Simulation summary

compound, space group, case, functional, remark, result
ordered In₀.₂₅Al₀.₇₅Se, P6₃mc, under an applied pressure of 3 GPa, SOGGA, -, calculated electronic band gap 0.7 eV
Ga₅Al₂As₄Sb₃, R3m, -1.5% (101̄0) biaxial strain, SevenNet-0 (machine-learned potential), -, frequency of the lowest Γ-point optical mode (negative values denote imaginary frequencies) 22.75 cm-1
Sr2HFCl2, P-4m2, -, DFT-HSE06, without LO-TO splitting, top zone-centre optical mode 897 cm-1
Cs3RbAs4H4, P1, at 2 GPa, DFT-HSE06, -, unit-cell parameter a 6.407 Å; cell parameter along the b axis 7.296 Å; cell parameter along the c axis 7.303 Å; ρ_calc 4.333 g/cm³; mean NN distance 2.035 Å; shortest Cs–neighbor distance in the first coordination shell 3.011 Å
MgAgAs-type ScAuSn, -, -1% [001] uniaxial strain, DFT-PBEsol, doubtful: the gap is so narrow that the bands may be crossed or inverted, calculated electronic band gap 0.1 eV
Pt₃TeS₅, Cm, -, r2SCAN+D3(BJ), -, unit-cell parameter a 12.15 Å; cell parameter along the b axis 3.628 Å; cell parameter along the c axis 8.206 Å; ρ_calc 8.122 g/cm³; mean NN distance 2.413 Å; angle β between the conventional lattice vectors a and c 99.14 deg
TiCo₅, P6̄2m, -, mBEEF, doubtful, cell volume per atom 11 Å³/atom
TiNb₂Ir₉, P3̄m1, -, DFT-PBEsol, -, DOS near EF (about ±0.4 eV) 0.489 states/eV per atom; VRH shear modulus G 217.9 GPa; Hill Young's modulus EH 539.5 GPa; maximum zone-centre vibrational frequency of the computational cell 251.3 cm-1; mixing enthalpy with respect to Pm3̄m TiIr₃ and Pm3̄m NbIr₃ -10.23 meV per atom; νH 0.238
BaAlGaSe₄, Ama2, +1.5% [001] uniaxial strain, DFT-PBEsol, -, static dielectric constant 10
Ca2ZnO3, Immm, -, SCAN, doubtful: it includes the strain energy of another functional's geometry, E_f -2.6 eV/atom
AlInGa₂N₃As, Cm, -, LMBJ, -, calculated minimum vertical band gap 1.044 eV
TaTiNb₄Si₄, P4/m, +1% (001) biaxial strain, DFT-r2SCAN, -, unit-cell parameter a 6.753 Å; cell parameter along the c axis 3.474 Å; ρ_calc 7.472 g/cm³; mean NN distance 2.538 Å; shortest Si–neighbor distance in the first coordination shell 2.429 Å; longest Si bond length in the first coordination shell 2.690 Å
InSbO₄, C2/m, -, DFT-PBEsol, doubtful, average electronic part of the relative permittivity 4.331; mean long-wavelength refractive index 2.081
NbRhCu₄, F4̄3m, -, HSE12, without LO-TO splitting, top zone-centre optical mode 380 cm-1
Mn₂CoNi₉, P3̄m1, -, MACE-MPA-0 (machine-learned potential), -, bulk modulus K 198 GPa
BaGaSb, P3m1, -, DFT-r2SCAN, -, VRH shear modulus G 21.59 GPa; Hill Young's modulus EH 54.43 GPa; elastic modulus C11 68.17 GPa; elastic modulus C12 20.36 GPa; elastic modulus C13 27.64 GPa
WRu₃Si₄, R3, sheared by +2.25% between the [112̄0] and [11̄00] axes, DFT-r2SCAN, -, DOS near EF (about ±0.2 eV) 0.534 states/eV per atom; strain energy per atom 2.616 meV per atom; shear stress component 2.754 GPa
NiBi2, C2/m, +1.6% uniaxial strain along [001], PET-OMat-S (machine-learned potential), without LO-TO splitting, top zone-centre optical mode 202 cm-1
ordered Mg₀.₅Cd₀.₅Be₂Te₃, P3, -, DFT-r2SCAN, -, hole effective mass (harmonic mean over directions) 0.393 m0; maximum zone-centre vibrational frequency of the computational cell 464.7 cm-1; mixing enthalpy with respect to P31m Be₅CdTe₆ and P31m Mg₅CdTe₆ 42.36 meV per atom
Pd2In3, P-3m1, +2% uniaxial strain along [11-20], PET-OMat-S (machine-learned potential), -, strain energy per atom 1.976 meV per atom; uniaxial tensile stress (negative in compression) 1.535 GPa
Na₂CaCl₄, Cmmm, -, WC, -, hole effective mass (harmonic mean over directions) 2.464 m0
Sc₃GeSe₂, Immm, -, TM, -, calculated electronic band gap 0.0 eV
Si₅C, P3m1, under an applied pressure of 4 GPa, MEAM (force field), without LO-TO splitting, top zone-centre optical mode 848 cm-1
TiSTe, P6̄m2, under an applied pressure of 4.5 GPa, DFT-r2SCAN, -, total magnetic moment per atom 0.0 Bohr magnetons per atom